Computed values

r2SCAN run on AlNi5Si (P4/mmm) (remark: metallic, and in good metals electrons carry most of the heat) finished: Pugh ratio (K/G) = 2.39, longitudinal sound velocity vL = 6.50 km s⁻¹, transverse speed of sound = 3.37 km s⁻¹, average acoustic velocity = 3.77 km s⁻¹, Debye temp. = 499 K, minimum lattice thermal conductivity κ_min = 1.5 W/m-K